First-principles data

compound; space group; theory; remark; A({001})/A_total from the Wulff construction [%]
Hf2Hg; I4/mmm; r²SCAN+rVV10; -; 9
SrAu2S2; I41/amd; DFT-r2SCAN; with most of the surface rearranged; 0.6
BaAu2S2; I41/amd; DFT-r2SCAN; with most of the surface rearranged; 0.0
Y4Al2O; I4/mmm; DFT-r2SCAN; -; 29.9
Li2CdSnSe4; I-42m; r²SCAN+rVV10; with most of the surface rearranged; 21